First-principles data

Calculations on cubic BAs ((001) biaxial strain, ε = +3%) with GFN1-xTB (tight binding) yield an electron effective mass m* of 0.39 m₀.
Calculations on HgZn2S3 (mercury zinc sulfide) [P3m1, No. 156] with WC yield an electron effective mass m* of 0.10 m₀.